Computed values

HSE06 gives CaY₂HfO₆ (space group Cmm2) a net magnetic moment μ of 0.0 μB per atom.
r²SCAN+U predicts that LiNi₃F₁₂ (space group P1) (remark: the magnetic order is undecided) has a net magnetic moment μ of 0.1 μB per atom.
r²SCAN+rVV10 predicts that Mn3Cr2S6 (space group P-3m1) (remark: the magnetic order is undecided) has a net magnetic moment μ of 1.0 μB per atom.
PBE gives Ca₂Ni₃B₆ (space group Cmmm) a net magnetic moment μ of 0.0 μB per atom.
r2SCAN predicts that CeFeSi (space group P4/nmm) has a net magnetic moment μ of 0.0 μB per atom.
r2SCAN predicts that Cs₃Ag₂AuSb₂ (space group C2/m) has a net magnetic moment μ of 0.0 μB per atom.
HSEsol predicts that LiCuSnBr₆ (space group R3) has a net magnetic moment μ of 0.0 μB per atom.
PBE predicts that Cs₃ZnCl₅ (space group I4/mcm) has a net magnetic moment μ of 0.0 μB per atom.
r2SCAN predicts that SrCaCo₂N₂ (space group Pmmm) has a net magnetic moment μ of 0.0 μB per atom.
r²SCAN+rVV10 predicts that K₆Po₂Te (space group Immm) has a net magnetic moment μ of 0.0 μB per atom.
r²SCAN+U predicts that FeIrF6 (space group R-3) has a net magnetic moment μ of 0.6 μB per atom.
PBE predicts that Li₃Ni₈B₆ (space group C222) has a net magnetic moment μ of 0.0 μB per atom.